According to PBE+U, ordered Ba$_{0.5}$Ca$_{0.5}$Hf$_{0.75}$Ti$_{0.25}$O$_3$ [P-4, no. 81] (remark: doubtful: it includes the strain energy of another functional's geometry) has an enthalpy of mixing ΔH$_{mix}$ from the I-42m end members BaCaTi$_2$O$_6$ and BaCaHf$_2$O$_6$ of 4.301 meV/atom.